DFT results

Within HSE12s, A15 V3Sb is found to have a calculated bandgap energy of 0.00 eV. Experimentally, it has a band gap of 0 eV (A15, a metal, no gap).
Within PBEsol, the calcium lithium antimonide CaLiSb (I4/mmm) is found to have a formation energy from the elements of -0.82 eV/atom.
Pb4F4I3Br (I4mm) was studied in vdW-DF3-opt1, where its average volume per atom equals 25.0 A^3/atom.
Within HISS, the In-Nb-Cu compound InNbCu4 (F-43m) is found to have a N(E) within ~0.2 eV of E_F of 0.193 states/eV per atom, a degree of spin polarisation around E_F of 89.22 % and a maximum local spin moment of 1.782 μ_B.
Ga3AlP3Sb (Amm2) was studied in MACE-MPA-0 (machine-learned potential) (remark: without LO-TO splitting), where its highest phonon wavenumber at q = 0 (without LO–TO splitting) equals 385 1/cm.
Within HSE06, MnAl (Pm-3m) (+0.8% biaxial strain in the (110) plane) is found to have a N(E) within ~0.2 eV of E_F of 0.316 states/eV per atom, a degree of spin polarisation around E_F of -56.80 %, a maximum local spin moment of 3.921 μ_B, an E(ε) − E(0) of 1.485 meV/atom and a ⟨σ_∥⟩ (tension positive) of 1.993 GPa. Experimentally, unstrained MnAl (τ, P4/mmm) has an ordered moment of 1.94 μB (for Mn).
the yttrium scandium aluminum nitride YSc2AlN4 (Pmmm) was studied in PET-OMAD-S (machine-learned potential), where its shear modulus (VRH average) equals 135.3 GPa, its Hill Young's modulus E_H equals 330.0 GPa, its ν_H equals 0.219, its longitudinal sound speed in the polycrystalline material equals 8.843 km s⁻¹, its transverse wave speed c_T in a polycrystalline solid equals 5.302 km s⁻¹ and its θ_D from the mean sound velocity equals 778.4 K.
Within AM05, L12 TiPd3 (Pm-3m) ((111) plane strained biaxially by -0.75%) is found to have a ⟨v_F⟩ of 2.016 10⁵ m/s.
In4AsPSb2 (Cm) was studied in BEEF-vdW, where its formation energy from the elements equals -0.14 eV/atom.
Within PET-OMAD-S (machine-learned potential), the zirconium titanium niobium nitride ZrTi2NbN4 (R3m) is found to have an elastic tensor component C44 of 191.2 GPa, a ν_H of 0.269, a longitudinal sound speed in the polycrystalline material of 8.157 km s⁻¹, a transverse wave speed c_T in a polycrystalline solid of 4.584 km s⁻¹ and a θ_D from the mean sound velocity of 700.0 K.
Within PBEsol, Rh2O3(II)-type In2O3 (+0.75% [010] uniaxial strain) (remark: doubtful) is found to have a mean clamped-ion dielectric constant of 5.455 and a mean long-wavelength refractive index of 2.336. In the lab, unstrained In2O3 (Ia-3) shows an electronic permittivity of 4.5. In the lab, unstrained In2O3 (cubic, Tl2O3 type, Ia-3) shows a refractive index of 2.08 (at 589.3 nm).
Within PBEsol+DMFT, W3VCN (Imm2) ((010) plane strained biaxially by -3%) is found to have a maximum long-time d-shell magnetic moment in the paramagnetic phase of 0.126 μ_B, a max. instantaneous d moment of 1.771 μ_B and a quasiparticle mass enhancement of 1.100.
Within PET-OMat-S+D3(BJ) (machine-learned potential), InGaTe2 (P3m1) is found to have a formation energy from the elements of -0.28 eV/atom.
GeNbSi2C3Sn (Cm) was studied in PBEsol, where its formation energy from the elements equals 0.37 eV/atom.
Within SG4, the strontium lead fluoride SrPbF6 (R-3) (at the lattice parameters of SrSnF6) is found to have a lowest optical phonon frequency at Γ (imaginary shown as negative) of 45.95 1/cm.
Within r²SCAN, MnZn3Te4 (P-42m) is found to have an electron effective mass of 0.63 m0.
Within PET-MAD-S 1.6 (machine-learned potential), Hg3SSe2 (P31m) is found to have a formation energy from the elements of -0.24 eV/atom.
Within r²SCAN+D3(BJ)-ATM, Cu10SnGe (C2/m) (at 6 GPa) is found to have an average volume per atom of 12.0 A^3/atom.
Within PBEsol, the indium gallium aluminum phosphide InGa3Al2P6 (P3m1) is found to have a calculated bandgap energy of 0.96 eV.
the copper hafnium phosphide CuHf2P3 (P-4m2) was studied in HSE06, where its calculated bandgap energy equals 0.00 eV.
the Ta-Au compound Ta4Au (Fmmm) (biaxially strained by -3% in the (010) plane, cell otherwise fixed) was studied in PET-OMAD-S (machine-learned potential) (remark: without LO-TO splitting), where its highest phonon wavenumber at q = 0 (without LO–TO splitting) equals 187 1/cm.
Within r²SCAN, the scandium zirconium tin carbide ScZrSnC (P-3m1) is found to have a lattice parameter a of 3.382 angstrom, a cell parameter along the c axis of 14.67 angstrom, a D_calc of 6.098 g/cm3 and a mean distance to the closest neighbouring atom of 2.505 angstrom.
In2AsPSe6Te2 (P1) was studied in HLE16, where its calculated direct band gap equals 1.031 eV.
CaCuTeF (P4/nmm) ((001) plane strained biaxially by +0.75%) was studied in HSE06, where its average volume per atom equals 19.3 A^3/atom.